| crystal | system | functional | remark | ⁷¹Ga quadrupole coupling constant (C_Q) [MHz] | electric-field-gradient (EFG) asymmetry η |
|---|---|---|---|---|---|
| amorphous In-Ga-Zn oxide (In:Ga:Zn = 2:3:1) | Ga atom (with a share of the trapped electrons; neighbours O at 1.87, 1.88 and 1.97 Å; nearest metal In at 2.67 Å; 1.79 Å from the defect) at an O vacancy holding one H (charge -1; as H on metal; the missing O was bonded to 1 In and 2 Ga; nearest metals In at 1.8 Å, Ga at 1.8 Å, Ga at 2.4 Å, Zn at 2.8 Å and In at 2.9 Å) | HSE06 on r2SCAN geometries | such values missed their lab check; a learned potential made the glass; metals trap two of the electrons, and in HSE06 such forms are almost never as stable as charge +1 | 18.6 | 0.37 |
| amorphous indium-gallium oxide (1:5 In:Ga) | Ga atom (bonded to 5 O; 3.45 Å from the defect) at an O vacancy (charge +2; the missing O was bonded to 3 Ga; nearest metals Ga at 2.1 Å, Ga at 2.5 Å, Ga at 2.8 Å, Ga at 3.1 Å and Ga at 3.2 Å) | r²SCAN | such values missed their lab check; a learned potential made the glass | 24.9 | 0.16 |